Compound; Space group; System; Theory; Surface energy γ [J m-2]
MoReSi2; P4mm; (111) surface plane; r²SCAN; 2.60
MgSn2Te3; P-3m1; (01-11) surface plane; r2SCAN+rVV10; 0.41
LaOSe; I41/acd; (001) surface plane; r²SCAN; 0.54
La2Nb12W3O37; C2/m; (001) surface plane; r²SCAN; 0.70
Ag3Au3Ge10P12; R3m; (11-20) surface plane; r2SCAN+rVV10; 1.09
CaSiTeO6; P312; (0001) surface plane; r²SCAN; 1.15
Li5Ag4Sb3; P31m; (2-1-11) surface plane; r²SCAN; 0.50
Cd3Zn5Br16; C2; (110) surface plane; r2SCAN+rVV10; 0.24
trifluoramine oxide; R3m; (11-23) surface plane; r2SCAN+rVV10; 0.06
AgInSnSe4; I-4; (110) surface plane; r2SCAN+rVV10; 0.65
LiZnGa; P63/mmc; (0001) surface plane; r²SCAN; 0.62
KNaMg2H2F4; Immm; (100) surface plane, differently terminated; r2SCAN+rVV10; 1.16